At the DFT-PBE level, trigonal NbTaSi [P3m1, #156] shows a lowest optical phonon at the zone centre (negative if imaginary) of 132.4 cm⁻¹.